r2SCAN meta-GGA gives ordered Sr0.5Ca0.5O2 (space group C2) an enthalpy of formation of -2.12 eV per atom.

r2SCAN meta-GGA predicts that Ir3Ba2O8 (space group C2/m) has a density of 8.27 g/cm^3, an energy relative to competing phases of 42 meV atom⁻¹ and a cohesive energy of the solid of 5.29 eV per atom.